Within r²SCAN+D3(BJ), In7FeSe8 (#156) (close dopant pair) is found to have a total spin magnetic moment of the cell of 8 μ_B and a largest local magnetic moment (spin contribution) of 3.494 μ_B.

A calcium atom occupying a palladium lattice site in L12 FePd3 (1/24 substitution) was studied in r²SCAN+rVV10 (remark: doubtful), where its total spin magnetic moment of the cell equals 34.55 μ_B.

A neutral aluminum vacancy (next to 4 As) in InAlPAs (#25) (cell size N_atoms = 32) was studied in PBEsol (remark: doubtful), where its total spin magnetic moment of the cell equals 0.924 μ_B.

A sulfur atom occupying a phosphorus lattice site (site 5 of 5) in Ba2P7I (#11) (1/28 substitution) was studied in PBEsol, where its total spin magnetic moment of the cell equals 1 μ_B and its largest local magnetic moment (spin contribution) equals 0.149 μ_B.

A bismuth atom occupying a tellurium lattice site (next to 3 Ba, 2 Ca and 1 Sr) in Ba2SrCaTe4 (#10) (1/16 substitution) was studied in vdW-DF-C09, where its total spin magnetic moment of the cell equals 0.998 μ_B and its largest local magnetic moment (spin contribution) equals 0.584 μ_B.

An iodine atom occupying a selenium lattice site (site 1 of 5) in Hf3ZrS3Se5 (#1) (1/10 substitution) was studied in B3LYP (remark: doubtful), where its total spin magnetic moment of the cell equals 0.496 μ_B and its largest local magnetic moment (spin contribution) equals 0.084 μ_B.

Pb substituting for Bi in LaBiAl2O6 (R3) (1 in 4) was studied in r2SCAN, where its total spin magnetic moment of the cell equals 1 μ_B and its largest local magnetic moment (spin contribution) equals 0.180 μ_B.

Within WC, a zirconium atom occupying a titanium lattice site (site 1 of 2) in Cu2Ti3O8 (#12) (1/6 substitution) (remark: not the ground state) is found to have a total spin magnetic moment of the cell of 0.003 μ_B and a largest local magnetic moment (spin contribution) of 0.001 μ_B.

Within r²SCAN+rVV10, F substituting for O in MoOCl4 (I4) (1 in 4) is found to have a total spin magnetic moment of the cell of 1 μ_B and a largest local magnetic moment (spin contribution) of 0.348 μ_B.

Within PBEsol, a neutral lithium vacancy in RbLiCrO4 (#159) (cell size N_atoms = 42) is found to have a total spin magnetic moment of the cell of 1 μ_B and a largest local magnetic moment (spin contribution) of 0.062 μ_B.

Co substituting for Cu in CuBS2 (I-42d) (1 in 8) was studied in DD-PBE0, where its total spin magnetic moment of the cell equals 2 μ_B and its largest local magnetic moment (spin contribution) equals 1.737 μ_B.

Within PBEsol, a selenium atom occupying a chlorine lattice site (site 1 of 2) in KNa2YCl6 (#146) (1/18 substitution) is found to have a total spin magnetic moment of the cell of 1 μ_B and a largest local magnetic moment (spin contribution) of 0.675 μ_B.

A niobium atom occupying an aluminum lattice site in zinc-blende AlSb (1/16 substitution) was studied in TASK, where its total spin magnetic moment of the cell equals 1.996 μ_B and its largest local magnetic moment (spin contribution) equals 1.672 μ_B.

A neutral zinc vacancy (site 4 of 6) in CdZn3S3Te (#156) (cell size N_atoms = 48) was studied in r2SCAN (remark: doubtful: the moment doesn't fit the electron count, so bands are partly filled on this k-mesh), where its total spin magnetic moment of the cell equals 0.749 μ_B and its largest local magnetic moment (spin contribution) equals 0.169 μ_B.

Within r²SCAN+rVV10, a neutral chlorine vacancy in Ba4As2ClI (#10) (cell size N_atoms = 32) is found to have a total spin magnetic moment of the cell of 1 μ_B and a largest local magnetic moment (spin contribution) of 0.019 μ_B.

A neutral yttrium vacancy (site 1 of 2) in NaY2AgSe4 (#10) (cell size N_atoms = 32) was studied in r²SCAN+rVV10 (remark: doubtful: the moment doesn't fit the electron count, so bands are partly filled on this k-mesh), where its total spin magnetic moment of the cell equals 0.813 μ_B and its largest local magnetic moment (spin contribution) equals 0.140 μ_B.